Simulation summary

Calculations on polar o-HfO₂ with 3.12% of the cations replaced by Ba and 1.56% of the O sites left vacant as compensation (film orientation (001), biaxial strain 0%, one Hf₃₁BaO₆₃ SQS, switching path: uniform, polar ↔ spacer layer swap) with r2SCAN+rVV10 yield a mean travel of the anions relative to the cations of 0.537 Å and an effective charge of an anion over its travel of -1.95 e.

With rev-vdW-DF2//r2SCAN+rVV10, we obtain for the reaction Zr(CH3)* + 3 F* → Zr vacancy + ZrF3(CH3)(g) at a top Zr atom (originally bonded to already come out onto the surface, 6.4 Å from its site, and has 6 F) on surface-fluorinated monoclinic ZrO₂(1̄11) (F coverage: 18.0 atoms/nm²) (rebuilt surface, 1.33 nm² simulation cell) (remark: not checked against measurements; includes a rearrangement of the surface; the surface has many rebuilt forms, and lower ones may exist; the surface is metastable, as it has a lower form) a desorption energy of the etch product of 1.59 eV.

Calculations on one Ru atom on free-standing monolayer 1H-MoS2 with a 21.8° tilt boundary of pentagons and heptagons, with Mo-Mo bonds (where it lands, in a periodic sheet of 120 atoms) with HSE06+rVV10 on r2SCAN+rVV10 geometries (remark: the cell has a second, opposite boundary) yield a highest filled level relative to the vacuum (on the atom's side) of -5.78 eV and a lowest empty level relative to the vacuum (on the atom's side) of -5.08 eV.

Calculations on Ru(CH₃C(CH)CHC(CH₂)CH₃)* → Ru* + CH₃C(CH)CHC(CH₂)CH₃* on Ru(0001) with optB88-vdW//rev-vdW-DF2 (remark: this method puts whole depositions too far uphill) yield a reaction energy (each species adsorbed separately) of -0.30 eV.

With HSE06 hybrid DFT, we obtain for iron replacing gallium in β-Ga₂O₃ [C2/m, no. 12] (minimum-energy configuration at every charge state) (remark: the spin is unsure; the supercell may bias an open shell's anisotropy; not checked against measurements) a transition level above the valence band top at a hydrostatic volume change of -1.5% (+1/0) of 0.688 eV, a transition level above the valence band top at a hydrostatic volume change of +1.5% (+1/0) of 0.593 eV, a transition level above the valence band top at -2% biaxial strain in the (001) plane (+1/0) of 0.757 eV, a transition level above the valence band top at +2% biaxial strain in the (001) plane (+1/0) of 0.440 eV, a transition level above the valence band top at -1% strain under uniaxial stress along [100] (+1/0) of 0.682 eV and a transition level above the valence band top at +1% strain under uniaxial stress along [100] (+1/0) of 0.605 eV.

Calculations on a substrate-free HfO₂ film with a thickness of 6 cation layers, cut parallel to the (001) plane of the polar Pca21 crystal (polar axis [001], (1×2) surface cell of 52 Å² with 3 × (OH⁻ adsorbed on the P+ surface, H⁺ on the P− surface)) with r2SCAN on r2SCAN+rVV10 geometries (remark: not checked against measurements; includes the effect of the field from its faces' net charge; rough, as the bare film leaves this phase) yield an energy change from the bare film (per pair of charges put on the faces, taking up H2O, negative if favorable) of -1.542 eV.

With r2SCAN molecular dynamics, we obtain for one impact of a neutral 25 eV Cl atom on clean Mo(110) surface (incidence along the surface normal, impact parameter 0.87 Å with respect to first-layer Mo and 0.84 Å with respect to Mo at 2.1 Å depth, surface temperature 0 K, depth counted downward from the top host atom) (remark: one trajectory, not a mean) a kinetic energy of the slab (at 0.7 fs) of 0.00 eV, a kinetic energy of the slab (at 5.9 fs) of 0.00 eV, a kinetic energy of the slab (at 10.9 fs) of 0.01 eV, a kinetic energy of the slab (at 16.1 fs) of 0.07 eV, a kinetic energy of the slab (at 20.6 fs) of 2.89 eV and a kinetic energy of the slab (at 24.3 fs) of 8.43 eV.

With r2SCAN+rVV10, we obtain for one Xe atom on suspended graphene with a hexagonal hexavacancy whose 6 edge carbons are substituted with N a zero-point correction to the energy relative to the free gas (at the transition state for passing through) of 0.017 eV.

With r2SCAN on HSE06 geometries, we obtain for interstitial fluorine neighboring nitrogen replacing oxygen in quartz (SiO₂) [P3₂21, no. 154] (charge +1, spin 1/2, about C1 symmetry, nucleus: F with 1 N at 1.33 Å, part of the defect, 1.33 Å from the atom with the most spin) a net spin on the atom (in its Voronoi cell) of 0.149 electrons.

Calculations on the gas-phase dissociation Ta(NEt)Br3⁺ → Ta(NEt)Br2⁺ + Br with ωB97M-V//ωB97X-D3(BJ) (remark: not checked against measurements) yield a dissociation energy at 0 K of 2.73 eV.

With ωB97M-V//ωB97X-D3(BJ), we obtain for gaseous InEt3 (name: triethylindium) a C 2p share of the orbital emptied by vertical ionization of 70 %, a In 5p share of the orbital emptied by vertical ionization of 12 %, a H 1s share of the orbital emptied by vertical ionization of 11 % and a root-mean-square radius of the orbital emptied by vertical ionization of 2.2 Å.

With PBEsol on rescaled r2SCAN geometries, we obtain for an unsupported (101̄0) film with a thickness of 1.12 nm, made of MoP [P6̄m2, no. 187] (asymmetric slab of 8 atomic layers, ordered Cl adlayer of 9.7 atoms/nm² on the P-terminated top surface, T = 300 K, transport along [12̄10]) (remark: not checked against measurements; the adsorbed atoms are so close that they probably repel and overlap) a ballistic conductance per width (Fermi level shifted by -0.2 eV) of 8.69 G₀/nm, a ballistic conductance per width (Fermi level shifted by -0.1 eV) of 8.07 G₀/nm, a ballistic conductance per width (Fermi level shifted by +0.1 eV) of 8.00 G₀/nm and a ballistic conductance per width (Fermi level shifted by +0.2 eV) of 8.27 G₀/nm.

With dielectric-dependent range-separated hybrid r2SCAN, we obtain for Pb on B's site in free-standing monolayer h-BN (remark: the conduction band edge is a weakly bound state; such values missed their lab check) a transition level below conduction band (+1/0) of 6.56 eV and a transition level below conduction band (0/-1) of 4.42 eV.

Calculations on CH₃F on Si-terminated C54-TiSi₂(111) with rev-vdW-DF2 (remark: this method missed its lab check) yield an adsorption energy (negative if bound) of -0.19 eV and a formation energy (against CH4(g), HF(g) and H2(g)) of 0.92 eV.

With HSE06 hybrid DFT, we obtain for an O vacancy near the interface of monoclinic HfO2(001) on amorphous SiO2 (1.5 Å into the monoclinic HfO2 from interface 1, total charge 0, reaction: the O vacancy + H2 → 2 H on its cations) (remark: one path at one site in one model; the H2 is bound to the site; the start is hardly a minimum; not checked against measurements) an energy of the initial state relative to the neutral site alone and H2 in the gas of -0.07 eV.

With ωB97X-D3(BJ), we obtain for gas-phase H₂O activation by RhCl(CO) through oxidative addition to yield RhH(OH)Cl(CO) a Hirshfeld charge on the Rh in the first reactant of 0.40 e, a O-H distance (reacting bond in the second reactant) of 0.96 Å, a O-H Mayer bond order (reacting bond in the second reactant) of 1.00 and a Hirshfeld charge on the O in the second reactant of -0.33 e.

Calculations on the cobalt–osmium neutral-atom pair in isolation (lowest state found, impact parameter b = 0, vs. E_cm) with scalar-relativistic MP2 (remark: not checked against measurements; lacks spin-orbit coupling, which matters here) yield a distance of closest approach (at 100 eV) of 1.057 Å.

With RPBE//rev-vdW-DF2, we obtain for AlCl₄(a) → AlCl₃(a) + Cl(a) on the Al-terminated (110) face of Al₃Ti (remark: this method puts whole depositions too far uphill) a reaction energy (each species adsorbed separately) of -0.49 eV.

Calculations on an isolated pair of neutral O and Ge atoms (lowest electronic state found, relative to the separate atoms) with scalar-relativistic Hartree-Fock (remark: not checked against measurements) yield an interaction energy (1 Å apart) of 34.66 eV, an interaction energy (1.1 Å apart) of 17.30 eV, an interaction energy (1.2 Å apart) of 7.084 eV, an interaction energy (1.3 Å apart) of 1.356 eV and an interaction energy (1.4 Å apart) of -1.607 eV.

With DD-r2SCAN, we obtain for the boron–vacancy pair in C [Fd3̄m, no. 227] (minimum-energy configuration at every charge state) a lowest principal value of the elastic dipole (positive if it expands the crystal) (charge 0) of -1.4 eV, a middle principal value of the elastic dipole (positive if it expands the crystal) (charge 0) of 3.8 eV and a highest principal value of the elastic dipole (positive if it expands the crystal) (charge 0) of 13.3 eV.

Calculations on wurtzite AlN co-doped with Mg (8.33% of cation sites) and Ti (8.33% of cation sites) (single-domain (0001) epitaxial film, +1% biaxial strain, alloy modeled by one Al₄₀Mg₄Ti₄N₄₈ SQS) with DFT-LDA (remark: not checked against measurements) yield a piezoelectric constant e33 of 2.30 C/m², a piezoelectric constant e31 of -0.62 C/m², a piezoelectric constant e15 of -0.24 C/m² and a piezoelectric constant e31,f of a clamped film of -1.67 C/m².

Calculations on the iron–silver neutral-atom pair in isolation (lowest-energy electronic solution found, interaction potential in units of the bare nucleus–nucleus Coulomb energy) with scalar-relativistic r2SCAN (remark: not checked against measurements) yield a screening function (0.3 Å apart) of 0.134, a screening function (0.35 Å apart) of 0.105, a screening function (0.4 Å apart) of 0.0834, a screening function (0.45 Å apart) of 0.0674, a screening function (0.5 Å apart) of 0.0551 and a screening function (0.6 Å apart) of 0.0352.

With PBEsol ΔSCF on r2SCAN+rVV10 geometries, we obtain for a B atom (bonded to 4 H and B) of intact adsorbed B2H6 on bare W(110) (coverage 0.88 per nm²) (remark: its lab check passed, but had no case like this; partly dissociated, with a bond stretched by over 18%; at best metastable, as a reacted form is lower) a core-level B 1s binding energy (from the Fermi level, calibrated to one measured line) of 188.91 eV.

With HSE06-D3//r2SCAN+rVV10, we obtain for EtOH adsorbed on fluorinated α-Al2O3(0001), with 15.3 bridging F per nm² (non-dissociative adsorption, θ = 0.73 nm⁻²) (remark: not checked against measurements) an adsorption energy (negative if bound) of -0.29 eV.